Computed values

| Formula | Case | Functional | Remark | Binding energy per atom against isolated adatoms (positive if bound) [eV] | Energy to detach one atom as an isolated adatom [eV] | Energy per atom relative to the bulk metal [eV] | Binding energy per atom against free atoms (positive if bound) [eV] |
|---|---|---|---|---|---|---|---|
| a 2-atom Ru cluster on Mo(110) | lowest form found, unreacted with the surface | RPBE | the same calculation in r2SCAN+rVV10 missed its lab check | -0.04 | -0.07 | 0.24 | 5.73 |